Relaxed structures from a DFT study of an Al vacancy near the interface of Al2O3 on Al0.25Ga0.75N(0001)

They can include metastable forms and reference structures, such as a clean host or a free molecule. Learned potentials proposed many of the starting structures, and made any amorphous part.

A periodic cell (Al70Ga56H4N75O79, net moment 1 μB), relaxed in HSE06:
284
Lattice="11.4785 0 0 -0.4415 11.47 0 -0.3357 -0.4538 23.5157" pbc="T T T"
N 3.495 0.894 0.006
N 5.579 3.203 0.001
N 0.795 10.096 0.046
N 2.531 4.015 0.093
N 10.95 4.798 0.118
N 7.844 5.502 0.068
N 0.344 1.681 0.173
N 8.719 2.401 0.152
N 4.711 6.296 0.204
N 6.922 8.595 0.186
N 3.954 9.332 0.234
N 6.549 0.153 0.272
N 1.735 7.092 0.286
N 10.041 7.848 0.326
N 9.116 10.922 0.325
Al 5.202 1.468 0.626
Ga 2.178 2.187 0.65
Ga 7.348 3.728 0.681
Ga 2.568 10.628 0.7
Ga 10.472 3.009 0.753
Ga 4.316 4.469 0.755
Ga 1.222 5.261 0.804
Ga 9.571 6.005 0.81
Ga 6.538 6.767 0.781
Al 3.488 7.581 0.849
Ga 10.956 11.343 0.804
Al 8.284 0.718 0.877
Ga 0.353 8.361 0.856
Ga 8.667 9.095 0.899
Al 5.666 9.838 0.852
N 5.457 1.48 2.539
N 1.937 2.365 2.586
N 2.478 10.409 2.627
N 10.494 2.977 2.707
N 7.397 3.741 2.683
N 4.308 4.492 2.718
N 6.518 6.8 2.737
N 3.4 7.554 2.738
N 5.659 9.89 2.744
N 8.251 0.679 2.757
N 1.229 5.323 2.758
N 9.607 6.015 2.764
N 0.375 8.308 2.798
N 8.719 9.089 2.817
N 10.94 11.372 2.75
Ga 5.638 3.238 3.348
Al 6.539 0.146 3.371
Ga 0.311 1.684 3.393
Ga 8.718 2.48 3.359
Ga 2.554 4.024 3.377
Ga 10.944 4.75 3.386
Ga 7.831 5.511 3.364
Ga 4.752 6.283 3.36
Al 1.675 7.059 3.383
Ga 10.057 7.801 3.392
Ga 6.953 8.573 3.413
Ga 3.901 9.344 3.388
Ga 0.757 10.114 3.442
Ga 9.16 10.882 3.403
N 6.517 0.174 5.249
N 0.294 1.721 5.326
N 8.773 2.477 5.316
N 5.636 3.214 5.284
N 2.535 3.982 5.307
N 10.92 4.707 5.344
N 7.804 5.542 5.316
N 4.788 6.31 5.315
N 1.658 7.037 5.281
N 10.026 7.835 5.34
N 3.836 9.38 5.315
N 3.38 0.885 5.409
N 6.981 8.561 5.361
N 0.809 10.121 5.363
N 9.166 10.838 5.353
Ga 8.277 0.682 5.936
Ga 5.122 1.414 5.885
Ga 2.11 2.167 5.941
Ga 7.404 3.729 5.927
Ga 4.311 4.5 5.906
Ga 9.597 6.023 5.93
Al 6.524 6.803 5.917
Ga 3.422 7.578 5.929
Al 8.728 9.084 5.941
Ga 5.624 9.87 5.933
Al 2.545 10.65 5.938
Ga 11.384 -0.079 5.985
Al 10.495 2.959 5.957
Ga 1.215 5.253 5.961
Ga 0.339 8.323 5.953
N 4.265 4.493 7.843
N 6.529 6.805 7.804
N 8.749 9.097 7.835
N -0.062 -0.052 7.936
N 8.284 0.704 7.892
N 5.17 1.447 7.866
N 2.039 2.239 7.947
N 10.49 2.906 7.866
N 7.434 3.701 7.876
N 1.245 5.228 7.934
N 9.613 6.01 7.87
N 3.43 7.615 7.879
N 0.34 8.31 7.898
N 5.582 9.873 7.875
N 2.555 10.58 7.854
Ga 5.623 3.228 8.446
Ga 4.755 6.293 8.423
Ga 6.957 8.616 8.446
Ga 6.496 0.195 8.508
Ga 3.389 0.918 8.479
Al 8.743 2.449 8.467
Al 2.564 3.967 8.488
Ga 10.903 4.717 8.511
Ga 7.836 5.521 8.473
Ga 1.675 7.052 8.517
Ga 10.052 7.79 8.513
Al 3.851 9.373 8.482
Ga 9.191 10.886 8.51
Al 0.327 1.692 8.553
Ga 0.806 10.09 8.55
N 8.773 2.471 10.349
N 4.768 6.278 10.343
N 5.602 3.272 10.384
N 2.651 3.984 10.401
N 7.809 5.536 10.422
N 6.938 8.695 10.38
N 3.855 9.41 10.379
N 6.461 0.204 10.473
N 3.365 0.89 10.473
N 0.297 1.68 10.506
N 10.873 4.698 10.483
N 1.691 7.028 10.491
N 10.059 7.758 10.46
N 0.845 10.041 10.516
N 9.211 10.883 10.456
Ga 7.401 3.715 10.921
Ga 1.232 5.199 10.898
Ga 5.117 1.511 11.019
Al 10.454 2.932 11.047
Al 4.382 4.561 10.992
Ga 6.503 6.865 10.965
Ga 3.494 7.596 10.979
Ga 8.746 9.106 11.005
Al 5.594 9.906 10.992
Ga 8.278 0.688 11.063
Ga 2.085 2.226 11.057
Al 2.552 10.604 11.108
Ga -0.062 -0.183 11.19
Ga 9.536 6.009 11.175
Ga 0.337 8.255 11.152
H 8.324 0.724 12.603
O 1.151 4.987 12.728
O 6.604 7.346 12.73
O 5.338 9.904 12.733
O 4.742 2.02 12.847
O 7.338 3.37 12.755
O 4.738 4.76 12.759
O 3.881 7.478 12.78
O 9.073 8.96 12.828
O 10.407 2.976 12.875
O 2.594 10.791 12.909
O 1.88 2.423 12.99
O 9.005 6.114 13.011
O -0.242 10.73 12.998
O 0.236 7.874 13.055
Al 5.694 3.38 13.626
Al 8.163 7.648 13.56
Al 0.519 3.55 13.664
Al 5.327 8.292 13.695
Al 8.759 2.85 13.752
Al 3.997 6.038 13.803
Al 0.835 6.37 13.789
Al 4.169 10.733 13.83
Al 10.58 9.196 13.946
Al 3.331 2.156 13.98
Al 1.144 11.153 14.19
O 8.698 1.281 14.629
O -0.367 5.368 14.609
O 2.412 6.167 14.653
O 5.551 0.397 14.816
O 4.154 3.522 14.848
Al 9.332 5.707 14.795
O 6.971 8.562 14.757
O 5.107 6.779 14.92
O 4.247 9.306 14.865
O 3.107 0.687 14.997
O 9.592 7.603 14.993
O 0.449 0.8 15.071
O 6.697 2.909 15.086
O 9.028 3.957 15.054
O 0.755 9.649 15.126
O 9.486 10.195 15.12
Al 10.176 0.446 15.262
Al 7.051 1.083 15.433
O 0.841 3.354 15.4
O 7.526 5.852 15.538
Al 8.015 9.541 15.838
Al 6.516 7.24 16.007
Al 7.506 4.138 16.181
Al 4.52 0.751 16.35
Al -0.118 4.742 16.329
Al 2.359 6.343 16.422
O 7.278 11.009 16.404
Al 0.554 1.932 16.556
Al 4.359 3.854 16.587
Al 4.032 9.026 16.551
O 2.518 8.095 16.735
O 10.318 1.283 16.784
O 9.749 5.694 16.827
Al 0.993 9.106 16.771
O 0.748 6.132 16.884
Al 9.646 7.474 16.906
O 6.156 1.33 17.033
O 7.99 8.177 16.984
O 3.823 2.261 17.138
O 5.935 4.413 17.231
O 5.314 7.951 17.222
O 3.273 5.106 17.29
O 10.812 8.773 17.302
O 3.954 10.657 17.296
O -0.203 3.412 17.554
O 8.494 3.703 17.668
Al 7.169 0.283 17.925
O 1.514 1.334 18.004
Al 9.614 2.385 17.951
O 1.569 9.806 18.359
O 8.489 1.104 18.646
Al 9.082 5.246 18.555
Al 3.26 2.237 18.81
O 9.728 7.124 18.867
Al 5.069 7.588 18.941
Al 5.891 4.553 19.048
Al 10.275 9.202 18.974
Al 1.515 -0.087 19.093
O 5.903 10.705 19.084
O 2.104 3.595 19.228
Al 2.93 5.225 19.236
O 8.682 10.02 19.217
Al 4.085 10.568 19.201
O -0.636 10.92 19.18
Al 0.271 3.366 19.335
O 4.651 5.925 19.293
O 3.743 8.733 19.267
O 1.686 6.566 19.358
O 3.399 0.526 19.47
O 10.553 2.062 19.482
O 4.784 3.203 19.529
O 10.641 4.847 19.497
Al 1.944 8.368 19.521
Al 9.843 0.39 19.562
O 7.531 5.123 19.572
Al -0.183 6.575 19.69
Al 7.107 9.605 19.723
O 6.493 8.015 19.808
O 0.12 8.432 19.955
O 1.58 -0.346 21.01
O 6.711 2.009 21.213
O 0.538 3.532 21.215
O 3.048 5.049 21.165
O 3.983 10.533 21.182
O 9.283 0.527 21.289
O 2.047 8.592 21.34
O 3.398 2.203 21.418
Al 5.225 2.87 21.403
O 5.793 4.692 21.413
Al 3.181 0.377 21.506
O 8.93 3.769 21.479
Al 7.588 5.049 21.509
O 10.813 6.288 21.457
O 7.228 9.675 21.495
O 8.015 6.844 21.605
O 4.824 7.557 21.593
O 10.014 9.194 21.616
Al 0.466 9.515 21.612
Al 2.237 3.567 21.722
Al 10.587 4.468 21.715
Al 8.325 2.04 21.769
Al 6.623 7.991 21.754
Al 4.468 5.816 21.852
Al 3.673 8.92 21.883
Al 9.625 7.459 22.014
Al 8.742 10.393 22.02
H -0.035 1.195 22.671
H 6.28 -0.361 22.767
H 1.369 6.664 22.783

A periodic cell (Al70Ga56H4N75O79, charge -1, net moment 2 μB), relaxed in HSE06:
284
Lattice="11.4785 0 0 -0.4415 11.47 0 -0.3357 -0.4538 23.5157" pbc="T T T"
N 0.799 10.097 0.048
N 2.533 4.014 0.096
N 10.955 4.797 0.13
N 7.847 5.5 0.068
N 0.348 1.682 0.18
N 8.72 2.4 0.157
N 4.713 6.299 0.207
N 6.926 8.593 0.185
N 3.956 9.331 0.236
N 6.552 0.143 0.26
N 1.739 7.091 0.293
N 10.046 7.849 0.329
N 9.118 10.924 0.33
Al 5.212 1.466 0.731
Ga 2.193 2.179 0.661
Ga 7.34 3.722 0.703
Ga 2.579 10.642 0.708
Ga 10.472 3.003 0.764
Ga 4.324 4.463 0.764
Ga 1.23 5.259 0.816
Ga 9.571 6.004 0.819
Ga 6.543 6.768 0.788
Ga 10.958 11.344 0.813
Al 8.268 0.717 0.891
Al 3.493 7.584 0.859
Ga 0.359 8.364 0.863
Ga 8.668 9.098 0.905
Al 5.67 9.847 0.856
N 5.376 1.453 2.55
N 1.934 2.368 2.587
N 2.479 10.405 2.625
N 10.496 2.977 2.714
N 7.404 3.76 2.69
N 4.317 4.495 2.72
N 6.524 6.808 2.741
N 3.407 7.558 2.746
N 5.668 9.894 2.743
N 8.27 0.669 2.767
N 1.234 5.324 2.767
N 9.613 6.021 2.771
N 0.38 8.309 2.804
N 8.726 9.089 2.821
N 10.947 11.369 2.758
Al 6.478 0.22 3.32
Ga 8.704 2.478 3.349
Ga 5.621 3.144 3.302
Ga 0.314 1.683 3.395
Ga 2.569 4.016 3.373
Ga 10.946 4.75 3.387
Ga 7.83 5.508 3.365
Ga 4.761 6.275 3.358
Al 1.683 7.06 3.386
Ga 10.061 7.804 3.394
Ga 6.952 8.589 3.411
Ga 3.913 9.361 3.383
Ga 0.765 10.117 3.446
Ga 9.157 10.889 3.405
N 6.514 0.18 5.237
N 0.289 1.723 5.332
N 8.77 2.479 5.316
N 5.634 3.214 5.275
N 2.534 3.982 5.309
N 10.92 4.708 5.349
N 7.804 5.547 5.321
N 4.79 6.311 5.318
N 1.659 7.039 5.286
N 10.027 7.835 5.345
N 3.834 9.384 5.317
N 6.982 8.565 5.365
N 0.807 10.119 5.37
N 9.168 10.837 5.359
N 3.361 0.884 5.474
Ga 8.265 0.682 5.919
Ga 5.115 1.416 5.859
Ga 2.103 2.172 5.949
Ga 7.392 3.727 5.91
Ga 4.318 4.493 5.893
Ga 9.595 6.023 5.927
Al 6.523 6.807 5.913
Ga 3.427 7.581 5.923
Al 8.727 9.087 5.938
Ga 5.625 9.886 5.918
Ga 11.382 -0.078 5.984
Al 10.488 2.959 5.953
Ga 1.218 5.252 5.957
Ga 0.339 8.323 5.952
Al 2.542 10.648 5.951
N 4.263 4.493 7.84
N 6.528 6.806 7.805
N 8.748 9.097 7.837
N -0.063 -0.052 7.94
N 8.282 0.704 7.888
N 5.172 1.448 7.867
N 10.486 2.907 7.867
N 7.431 3.703 7.873
N 1.244 5.23 7.937
N 9.612 6.01 7.872
N 3.43 7.614 7.881
N 0.338 8.309 7.902
N 5.58 9.875 7.872
N 2.551 10.569 7.869
N 2.03 2.246 7.962
Ga 5.621 3.227 8.436
Ga 4.754 6.29 8.416
Ga 6.954 8.619 8.439
Ga 6.493 0.198 8.5
Ga 3.389 0.919 8.456
Al 8.738 2.449 8.457
Al 2.564 3.969 8.487
Ga 10.902 4.716 8.506
Ga 7.834 5.519 8.465
Ga 1.675 7.052 8.513
Ga 10.05 7.79 8.51
Al 3.853 9.37 8.482
Ga 9.187 10.889 8.502
Al 0.323 1.694 8.552
Ga 0.802 10.088 8.552
N 8.77 2.472 10.345
N 4.767 6.277 10.342
N 5.6 3.273 10.382
N 2.65 3.986 10.403
N 7.807 5.536 10.42
N 6.937 8.696 10.378
N 3.856 9.408 10.381
N 6.461 0.204 10.472
N 3.363 0.889 10.468
N 0.293 1.68 10.509
N 10.871 4.698 10.482
N 1.69 7.027 10.492
N 10.057 7.758 10.46
N 0.842 10.041 10.52
N 9.209 10.883 10.454
Ga 7.398 3.715 10.915
Ga 1.23 5.198 10.894
Ga 5.114 1.511 11.009
Ga 2.086 2.224 11.047
Al 10.451 2.932 11.043
Al 4.381 4.561 10.989
Ga 6.502 6.866 10.958
Ga 3.494 7.595 10.975
Ga 8.744 9.107 10.999
Al 5.594 9.908 10.989
Ga 8.276 0.69 11.056
Ga 0.336 8.254 11.149
Al 2.552 10.606 11.103
Ga -0.065 -0.183 11.187
Ga 9.534 6.008 11.17
H 8.328 0.73 12.596
O 1.147 4.983 12.727
O 6.603 7.346 12.727
O 5.339 9.905 12.733
O 4.741 2.017 12.845
O 7.336 3.369 12.753
O 4.734 4.758 12.759
O 3.88 7.478 12.779
O 9.071 8.961 12.825
O 10.404 2.974 12.873
O 2.593 10.791 12.909
O 1.881 2.42 12.987
O 9.003 6.114 13.01
O -0.245 10.727 12.997
O 0.235 7.873 13.056
Al 5.691 3.377 13.624
Al 8.161 7.648 13.555
Al 8.756 2.849 13.748
Al 0.52 3.542 13.658
Al 5.326 8.292 13.693
Al 3.996 6.039 13.799
Al 0.833 6.367 13.787
Al 4.169 10.733 13.83
Al 10.578 9.195 13.943
Al 3.331 2.154 13.978
Al 1.142 11.154 14.186
O 8.694 1.28 14.626
O -0.372 5.37 14.608
O 2.41 6.166 14.648
O 5.547 0.398 14.818
Al 9.329 5.708 14.796
O 6.971 8.56 14.754
O 4.155 3.515 14.852
O 5.107 6.778 14.917
O 4.247 9.305 14.866
O 3.104 0.688 14.999
O 9.589 7.605 14.992
O 0.445 0.802 15.061
O 6.696 2.908 15.085
O 9.024 3.956 15.05
O 0.754 9.652 15.126
O 9.484 10.196 15.116
Al 10.173 0.447 15.255
Al 7.048 1.082 15.434
O 0.839 3.353 15.394
O 7.522 5.85 15.537
Al 8.016 9.539 15.836
Al 6.514 7.239 16.006
Al 7.504 4.136 16.184
Al -0.119 4.741 16.325
Al 4.516 0.753 16.356
Al 2.359 6.343 16.418
O 7.276 11.006 16.401
Al 0.554 1.929 16.554
Al 4.36 3.851 16.594
Al 4.032 9.026 16.554
O 2.516 8.096 16.725
O 10.314 1.285 16.775
O 9.747 5.694 16.821
Al 0.992 9.108 16.771
O 0.747 6.133 16.875
Al 9.646 7.474 16.91
O 6.158 1.328 17.035
O 7.988 8.174 16.98
O 3.825 2.261 17.151
O 5.938 4.409 17.238
O 5.314 7.948 17.219
O 3.274 5.109 17.283
O 10.81 8.776 17.299
O 3.956 10.656 17.294
O -0.202 3.41 17.548
O 8.498 3.701 17.664
Al 7.173 0.279 17.925
Al 9.618 2.384 17.949
O 1.502 1.32 17.99
O 1.567 9.803 18.356
O 8.495 1.101 18.641
Al 9.084 5.244 18.556
Al 3.292 2.246 18.841
O 9.729 7.125 18.861
Al 5.07 7.586 18.942
Al 10.277 9.204 18.977
Al 1.52 -0.084 19.092
Al 5.896 4.552 19.065
O 5.906 10.701 19.082
O 2.108 3.595 19.215
Al 2.932 5.225 19.239
O 8.682 10.019 19.203
Al 4.086 10.567 19.208
O -0.634 10.92 19.184
Al 0.276 3.37 19.333
O 4.652 5.924 19.284
O 3.741 8.73 19.252
O 1.687 6.565 19.353
O 3.402 0.524 19.459
O 10.557 2.064 19.479
O 4.791 3.204 19.537
O 10.649 4.852 19.477
Al 1.945 8.367 19.523
Al 9.846 0.392 19.565
O 7.54 5.123 19.572
Al -0.183 6.573 19.69
Al 7.112 9.601 19.722
O 6.496 8.013 19.803
O 0.121 8.427 19.953
O 1.587 -0.348 21.005
O 6.724 2.025 21.199
O 0.543 3.542 21.21
O 3.052 5.049 21.163
O 3.98 10.525 21.171
O 9.284 0.526 21.288
O 2.049 8.59 21.338
O 3.39 2.204 21.398
Al 5.234 2.867 21.445
O 5.797 4.701 21.404
Al 3.185 0.377 21.53
O 8.941 3.771 21.481
Al 7.594 5.048 21.523
O 10.81 6.284 21.454
O 7.238 9.67 21.489
O 8.02 6.845 21.602
O 4.824 7.558 21.586
O 10.015 9.196 21.611
Al 0.471 9.519 21.621
Al 2.24 3.567 21.733
Al 10.593 4.466 21.738
Al 8.328 2.043 21.783
Al 6.626 7.99 21.76
Al 4.469 5.817 21.861
Al 3.674 8.92 21.893
Al 9.628 7.46 22.02
Al 8.743 10.395 22.031
H -0.031 1.193 22.678
H 6.268 -0.364 22.756
H 1.375 6.663 22.79
N 3.165 0.441 23.507
N 5.241 2.749 23.502

A periodic cell (Al70Ga56H4N75O79, charge -2, net moment 1 μB), relaxed in HSE06:
284
Lattice="11.4785 0 0 -0.4415 11.47 0 -0.3357 -0.4538 23.5157" pbc="T T T"
N 0.797 10.1 0.047
N 2.535 4.021 0.096
N 10.958 4.796 0.143
N 7.847 5.501 0.07
N 0.338 1.681 0.169
N 8.714 2.401 0.161
N 4.713 6.303 0.211
N 6.925 8.593 0.187
N 3.954 9.335 0.241
N 6.549 0.141 0.256
N 1.737 7.093 0.3
N 10.047 7.85 0.332
N 9.114 10.923 0.333
Al 5.202 1.465 0.736
Ga 7.336 3.72 0.713
Ga 2.577 10.663 0.716
Ga 2.169 2.193 0.77
Ga 10.478 2.994 0.783
Ga 4.314 4.461 0.773
Ga 1.238 5.251 0.842
Ga 9.574 6.003 0.829
Ga 6.541 6.767 0.794
Ga 10.958 11.356 0.817
Al 8.262 0.719 0.897
Al 3.489 7.587 0.866
Ga 0.363 8.369 0.87
Ga 8.669 9.101 0.912
Al 5.668 9.85 0.861
N 5.417 1.452 2.543
N 1.989 2.304 2.621
N 2.483 10.401 2.625
N 10.462 2.981 2.723
N 7.392 3.766 2.695
N 4.308 4.494 2.722
N 6.52 6.81 2.746
N 5.671 9.894 2.747
N 8.278 0.665 2.772
N 1.23 5.344 2.78
N 9.609 6.026 2.776
N 3.407 7.563 2.751
N 0.382 8.32 2.81
N 8.727 9.091 2.826
N 10.945 11.377 2.756
Al 6.492 0.221 3.321
Ga 0.385 1.722 3.348
Ga 8.699 2.481 3.348
Ga 5.605 3.141 3.297
Ga 2.539 3.929 3.334
Ga 10.953 4.742 3.376
Ga 7.828 5.509 3.365
Ga 4.75 6.264 3.356
Al 1.68 7.061 3.388
Ga 10.065 7.807 3.393
Ga 6.954 8.588 3.413
Ga 3.916 9.364 3.386
Ga 0.766 10.138 3.44
Ga 9.172 10.898 3.403
N 6.522 0.177 5.242
N 0.292 1.725 5.323
N 8.766 2.479 5.322
N 5.634 3.213 5.278
N 2.534 3.982 5.305
N 10.919 4.709 5.349
N 7.805 5.548 5.325
N 4.791 6.31 5.321
N 1.661 7.044 5.293
N 10.029 7.836 5.348
N 3.84 9.381 5.323
N 6.984 8.564 5.37
N 0.813 10.121 5.371
N 9.173 10.836 5.363
N 3.38 0.874 5.547
Ga 8.272 0.681 5.916
Ga 5.127 1.416 5.865
Ga 2.106 2.17 5.918
Al 10.494 2.955 5.938
Ga 7.391 3.727 5.906
Ga 4.309 4.488 5.88
Ga 1.223 5.246 5.94
Ga 9.599 6.021 5.92
Al 6.523 6.806 5.911
Ga 3.43 7.578 5.921
Ga 0.341 8.328 5.947
Al 8.731 9.088 5.935
Ga 5.628 9.886 5.918
Ga -0.088 -0.066 5.969
Al 2.547 10.641 5.961
N 4.265 4.491 7.839
N 6.529 6.806 7.807
N 8.749 9.096 7.839
N -0.06 -0.053 7.938
N 8.287 0.702 7.891
N 5.188 1.449 7.881
N 10.487 2.906 7.864
N 7.433 3.704 7.875
N 1.245 5.23 7.935
N 9.613 6.01 7.871
N 3.433 7.611 7.884
N 0.338 8.308 7.903
N 5.582 9.873 7.877
N 2.551 10.554 7.882
N 2.03 2.247 7.964
Ga 3.391 0.918 8.422
Al 8.741 2.45 8.45
Ga 5.623 3.229 8.434
Ga 4.754 6.285 8.412
Ga 6.956 8.618 8.436
Ga 6.5 0.196 8.502
Al 0.326 1.694 8.541
Al 2.564 3.966 8.477
Ga 10.906 4.714 8.495
Ga 7.837 5.519 8.46
Ga 1.676 7.05 8.505
Ga 10.052 7.788 8.504
Al 3.856 9.365 8.485
Ga 0.802 10.087 8.549
Ga 9.193 10.888 8.495
N 8.771 2.473 10.342
N 4.769 6.276 10.342
N 5.601 3.275 10.385
N 2.651 3.986 10.401
N 7.808 5.536 10.419
N 6.939 8.694 10.379
N 3.86 9.405 10.387
N 6.466 0.201 10.478
N 3.365 0.886 10.459
N 0.292 1.678 10.507
N 10.871 4.697 10.479
N 1.691 7.026 10.492
N 10.059 7.756 10.46
N 0.843 10.039 10.522
N 9.211 10.881 10.451
Ga 7.399 3.714 10.911
Ga 1.23 5.195 10.887
Ga 5.112 1.509 10.999
Ga 2.089 2.22 11.031
Al 10.452 2.93 11.036
Al 4.38 4.559 10.986
Ga 6.503 6.865 10.954
Ga 3.494 7.592 10.972
Ga 8.747 9.106 10.994
Al 5.597 9.906 10.991
Ga 8.281 0.69 11.052
Ga 0.338 8.253 11.145
Al 2.554 10.607 11.097
Ga -0.064 -0.184 11.181
Ga 9.535 6.006 11.165
H 8.346 0.737 12.592
O 1.142 4.979 12.723
O 6.601 7.342 12.726
O 5.341 9.903 12.737
O 4.74 2.014 12.844
O 7.333 3.368 12.752
O 4.73 4.756 12.761
O 3.879 7.477 12.779
O 9.068 8.96 12.822
O 10.402 2.971 12.869
O 2.593 10.792 12.908
O 1.882 2.416 12.981
O 9.002 6.113 13.009
O -0.247 10.723 12.995
O 0.233 7.871 13.056
Al 5.689 3.374 13.623
Al 0.522 3.532 13.649
Al 8.159 7.646 13.553
Al 8.754 2.848 13.744
Al 5.324 8.289 13.692
Al 3.994 6.038 13.798
Al 0.829 6.362 13.783
Al 4.168 10.73 13.83
Al 10.575 9.193 13.94
Al 3.33 2.151 13.975
Al 1.138 11.155 14.183
O 8.685 1.279 14.623
O -0.376 5.373 14.607
O 2.407 6.164 14.644
O 5.538 0.399 14.82
Al 9.326 5.708 14.797
O 6.968 8.559 14.752
O 4.153 3.509 14.855
O 5.105 6.776 14.915
O 4.246 9.303 14.867
O 3.095 0.69 15.002
O 0.435 0.805 15.048
O 9.019 3.955 15.046
O 9.585 7.608 14.99
O 6.69 2.907 15.085
O 0.75 9.655 15.126
O 9.478 10.195 15.112
Al 10.166 0.447 15.249
Al 7.041 1.082 15.435
O 0.836 3.352 15.386
O 7.518 5.848 15.534
Al 8.013 9.536 15.836
Al 6.511 7.238 16.006
Al 7.5 4.135 16.184
Al -0.121 4.739 16.321
Al 4.507 0.754 16.364
Al 2.357 6.343 16.416
O 7.271 11.003 16.398
Al 0.548 1.925 16.549
Al 4.358 3.849 16.598
Al 4.028 9.026 16.557
O 2.511 8.096 16.718
O 10.305 1.285 16.765
O 9.742 5.695 16.814
Al 0.988 9.11 16.773
O 0.744 6.133 16.869
Al 9.643 7.474 16.913
O 6.156 1.326 17.036
O 7.983 8.17 16.976
O 3.824 2.262 17.164
O 5.938 4.408 17.24
O 5.312 7.947 17.217
O 3.275 5.112 17.276
O 10.804 8.78 17.298
O 3.954 10.656 17.293
O -0.204 3.405 17.539
O 8.498 3.7 17.66
Al 7.172 0.276 17.926
Al 9.619 2.383 17.947
O 1.483 1.3 17.969
O 1.562 9.8 18.356
O 8.495 1.101 18.636
Al 9.085 5.244 18.554
Al 3.319 2.255 18.869
O 9.725 7.129 18.855
Al 5.067 7.588 18.944
Al 10.274 9.204 18.983
Al 1.52 -0.082 19.09
Al 5.901 4.559 19.073
O 5.903 10.701 19.082
O 2.11 3.593 19.196
Al 2.931 5.223 19.244
O 3.737 8.731 19.242
O 8.675 10.019 19.19
Al 4.08 10.569 19.216
O -0.638 10.917 19.19
Al 0.277 3.376 19.33
O 4.65 5.925 19.276
O 3.398 0.524 19.445
O 10.655 4.859 19.45
O 1.687 6.565 19.35
O 10.558 2.066 19.474
O 4.803 3.208 19.538
Al 1.942 8.367 19.526
Al 9.844 0.394 19.567
O 7.545 5.125 19.57
Al -0.187 6.571 19.691
Al 7.11 9.601 19.725
O 6.494 8.014 19.8
O 0.119 8.422 19.951
O 1.587 -0.348 20.999
O 6.731 2.039 21.192
O 0.545 3.556 21.201
O 3.056 5.043 21.158
O 3.971 10.527 21.166
O 9.276 0.525 21.285
O 2.049 8.591 21.336
O 3.388 2.207 21.375
O 5.799 4.711 21.4
O 10.8 6.278 21.449
Al 5.238 2.87 21.462
O 8.948 3.775 21.482
Al 7.598 5.05 21.536
O 7.239 9.67 21.488
Al 3.174 0.382 21.56
O 8.019 6.849 21.602
O 4.82 7.561 21.581
O 10.011 9.196 21.604
Al 0.472 9.525 21.631
Al 8.328 2.046 21.794
Al 2.238 3.565 21.755
Al 10.599 4.463 21.768
Al 6.623 7.991 21.768
Al 4.465 5.818 21.87
Al 3.669 8.925 21.904
Al 9.627 7.46 22.026
Al 8.742 10.397 22.038
H -0.028 1.194 22.667
H 6.267 -0.371 22.754
H 1.374 6.66 22.797
N 3.159 0.453 23.507
N 5.238 2.752 23.497
